Calculated properties

Calculations on the carbon-fluorine pair (C_Ge–F_i) in germanium-I (Cs-symmetric defect with net charge +1, using measured cell parameters) with DFT (PBEsol) yield a smallest bond length r(F–Ge) at the defect centre (64-site cell, one-point Brillouin-zone sampling) of 1.891 angstrom and a ⟨d(C–Ge)⟩ (defect C, 2 neighbors, 64-site cell, 1 k-point) of 2.049 angstrom.